Formula	Case	Functional	Remark	Result
clean ruthenium (0001) surface	reaction Co(CO)3(NO) → Co(CO)3* + NO* at a full inhibitor layer of (dimethylamino)trimethylsilane (bound by SiMe3(NMe2) → SiC5H14N* + ½ H2; 1.9 per nm²), 1.57 nm² slab cell, gas phase at 10 Pa	transition-state theory on optB88-vdW//r2SCAN+rVV10	not checked against measurements; from a constrained structure, not a true saddle; the inhibitors move aside, over an unknown barrier; the rate leaves out the wait in a deeper state, so may be far too fast; the top may be a constrained point on the way into the layer; with estimated vibrations	log10 of the net rate per site in s⁻¹ at 150 °C, for this reaction in the absence of competing ones -4.4; log10 of the net rate per site in s⁻¹ at 250 °C, for this reaction in the absence of competing ones -3.7; log10 of the net rate per site in s⁻¹ at 350 °C, for this reaction in the absence of competing ones -3.2
pristine TiN(100)	reaction Mo(CO)6 → Mo(CO)5* + CO* at a full inhibitor layer of CF3COOH (bound by CF3COOH → C2O2F3* + ½ H2; 5.6 per nm²), 1.78 nm² slab cell, gas phase at 10 Pa	transition-state theory on rev-vdW-DF2//r2SCAN+rVV10	not checked against measurements; a surface atom is drawn up, over an unknown barrier; from a constrained structure, not a true saddle; the final products' energy is unknown; with estimated vibrations	log10 of the net rate per site in s⁻¹ at 150 °C, for this reaction in the absence of competing ones -58.7; log10 of the net rate per site in s⁻¹ at 250 °C, for this reaction in the absence of competing ones -47.9; log10 of the net rate per site in s⁻¹ at 350 °C, for this reaction in the absence of competing ones -40.5
amorphous HfO2 film surface with an areal OH density of 6.7/nm²	reaction [C6H6N]* + HfCp(OMe)3 → OMe* + [C6H6N]Hf(C5H5)(OMe)2 (HfCp(OMe)3 = (cyclopentadienyl)trimethoxohafnium) at a full inhibitor layer of aniline (bound by aniline + OH* → C6H6N* + H2O; 4.2 per nm²), less one molecule per cell,, supercell area of 1.19 nm²	rev-vdW-DF2//r2SCAN+rVV10	not checked against measurements; in the adsorbed product the ligand only bridges to the surface; one patch of a glass that a learned potential made	energy of the adsorbed products relative to the separated reactants -0.33 eV
amorphous SiO2 with 4.1 OH per nm²	reaction [C4H12NSi]* + CoCp(CO)2 → [C4H12NSi]Co(C5H5)(CO)* + CO (CoCp(CO)2 = dicarbonyl(cyclopentadienyl)cobalt) at a full inhibitor layer of bis(dimethylamino)dimethylsilane (bound by SiMe2(NMe2)2 + H* → SiC4H12N* + C2H7N; 2.1 per nm²), less one molecule per cell,, 1.45 nm² cell, gas at 10 Pa	transition-state theory on optB88-vdW//r2SCAN+rVV10	not checked against measurements; one patch of a glass that a learned potential made; the reference layer relaxed to a lower form; the slab has a lower form; with estimated vibrations	Arrhenius activation energy of the reaction from the adsorbed state at 250 °C 1.89 eV; log10 of the forward rate constant from the adsorbed state (s⁻¹) at 250 °C -5.4; lg(k_rev/s⁻¹), T = 250 °C 11.5; log10[k_des(product) (s⁻¹)] at 250 °C 13.0; log10 of the reactive sticking probability at 250 °C -15.3
bare Cu(111)	reaction Hf(OiPr)4 → C12H27HfO4* + H* (by C-H scission; Hf(OiPr)4 = tetraisopropoxohafnium) at a full inhibitor layer of acetic acid (bound by AcOH → C2H3O2* + ½ H2; 6.7 per nm²), less one molecule per cell,, 1.48 nm² cell, gas at 10 Pa	transition-state theory on r2SCAN+rVV10	not checked against measurements; assumes that the H is carried off; the inhibitors move aside, over an unknown barrier; with estimated vibrations	log10 of the net rate per site in s⁻¹ at 150 °C, for this reaction in the absence of competing ones 0.8; log10 of the net rate per site in s⁻¹ at 250 °C, for this reaction in the absence of competing ones -0.1; log10 of the net rate per site in s⁻¹ at 350 °C, for this reaction in the absence of competing ones -0.6
W(110) surface covered by half a monolayer of oxygen on triply coordinated sites in a (2×1) pattern	reaction MoO2Cl2 → MoO2Cl* + Cl* at a full inhibitor layer of aniline (bound by aniline → C6H6N* + ½ H2; 3.5 per nm²), less one molecule per cell,, 1.70 nm² slab cell, gas phase at 10 Pa	transition-state theory on r2SCAN+rVV10	not checked against measurements; an unconfirmed saddle; with estimated vibrations	log10 of the first-order pre-exponential factor for reaction of the adsorbed species in s⁻¹ at 400 °C 13.2; log10 of the forward rate constant from the adsorbed state (s⁻¹) at 400 °C 8.6